Computed values

Task: estimate the RPBE result for the Cu2MgSiTe3S (010) surface (Cm).
Answer: ΔE_H (RPBE) 0.60 eV

Task: estimate the r²SCAN result for ScNiGa5 (P4/mmm).
Answer: energy cost of the most favourable interchange of two atoms of different species 1.57 eV

Task: estimate the r²SCAN result for the CoRu3 (10-11) surface (P6_3/mmc).
Answer: surface energy γ 3.0 J/m²

Q: What does r2SCAN+rVV10 give for AgNb4S8 (R3m) (remark: the magnetic order is undecided)?
A: The largest atomic magnetic moment is 0.46 Bohr magnetons, the net magnetization is 0.09 T, the Fermi-level spin polarization magnitude is 39 % and the magnetic energy difference ΔE = E_other − EFM (lowest-energy other order) is 0.0 meV per magnetic atom.